{"compound": "C24H40O2", "space_group": "P-1", "method": "r²SCAN+rVV10", "average volume per atom [Å³ per atom]": 7.6}
{"compound": "FeNbO3F", "space_group": "P21/m", "method": "r²SCAN+U", "n(F 2p) per atom summed over filled states": 5.7, "centre of gravity of the occupied F 2p states with respect to the top of the valence band [eV]": -4.88}
{"compound": "monoclinic C7H3Br2N", "space_group": "C2/m", "method": "r²SCAN+rVV10", "electron DOS mass mde [m_0]": 6.1, "electron effective density of states (Nc) at room temperature [per cm³]": 3.8e+20, "energy offset of the second conduction band from the first [eV]": 0.02, "mh [m_0]": 6.7, "mh* (DOS) [m_0]": 7.7, "NV (300 K) [per cm³]": 5.3e+20}
{"compound": "CdO3S-II", "method": "r²SCAN shifted to the HSE06 gap", "E_onset (direct absorption, α = 1/μm) [eV]": 5.09, "calculated absorption edge offset above Eg [eV]": 0.13, "E_onset (direct absorption, α = 10/μm) [eV]": 5.84, "direct absorption coefficient at 589 nm [per μm]": 0.00, "limiting efficiency of a 0.5-micrometre-thick solar cell based on the direct absorption spectrum [%]": 0.0}
{"compound": "Y2Pt2Bi", "space_group": "P4/mbm", "method": "DFT (r2SCAN)", "C11 [GPa]": 143, "C12 [GPa]": 86.3, "C13 [GPa]": 77.7, "C33 [GPa]": 141, "C44 [GPa]": 38.4, "C66 [GPa]": 39.2}
{"compound": "CsAlSe2", "space_group": "C2/c", "method": "hybrid DFT (HSE06)", "calculated band gap [eV]": 3.88}
{"compound": "tetragonal CN2OSc4", "space_group": "I4/mmm", "method": "DFT (r2SCAN)", "Pugh's ductility index (B/G)": 1.25, "longitudinal sound velocity vL [km/s]": 9.78, "transverse speed of sound [km/s]": 6.08, "Debye sound velocity vD [km/s]": 6.70, "Debye characteristic temperature [K]": 881, "κL,min [W/mK]": 2.4}
{"compound": "rhombohedral Be2Cl8RbSc", "space_group": "R-3", "method": "r²SCAN+rVV10", "calculated band gap [eV]": 3.28}
{"compound": "tetragonal RhY4", "space_group": "I4_1/amd", "method": "DFT (r2SCAN)", "average volume per atom [Å³ per atom]": 30.0}
{"compound": "monoclinic Bi2Na3Se6V", "space_group": "C2/m", "method": "r²SCAN+rVV10", "mean atoms-in-molecules (AIM) charge on Na [e]": 0.85, "mean atoms-in-molecules (AIM) charge on Bi [e]": 1.18, "mean atoms-in-molecules (AIM) charge on V [e]": 1.45, "mean atoms-in-molecules (AIM) charge on Se [e]": -1.06}
{"compound": "orthorhombic BrCl2Fe", "space_group": "Imma", "method": "r²SCAN+U+rVV10", "magnetic moment [Bohr magnetons per atom]": 0.00}
{"compound": "monoclinic ordered BaSb0.5As0.5", "space_group": "Cm", "method": "r²SCAN+rVV10", "incompressibility [GPa]": 34}